{"compound": "La3LuAl4O12", "space_group": "Im-3m", "method": "MACE-MPA-0 (machine-learned potential)", "remark": "doubtful: the cell and its end members may not have kept one structure", "formation energy referenced to the Pm-3m phases of LaAlO3 and LuAlO3 [meV per atom]": 8.711}
{"compound": "LaLuAl2O6", "space_group": "P4/mmm", "method": "MACE-MPA-0 (machine-learned potential)", "formation energy referenced to the Pm-3m phases of LaAlO3 and LuAlO3 [meV per atom]": 13.55}
{"compound": "LaLu3Al4O12", "space_group": "Im-3m", "method": "r²SCAN", "remark": "doubtful: the cell and its end members may not have kept one structure", "formation energy referenced to the Pm-3m phases of LaAlO3 and LuAlO3 [meV per atom]": 6.313}